{"formula": "Sc5Si2Sn", "sg": "I4/mcm", "xc": "r²SCAN", "local magnetic moment on Sn [Bohr magnetons]": -0.04}